Computed values

According to r²SCAN, Cu2Ga4P2Se3S (C2) has an average volume per atom of 20.7 Å³/atom.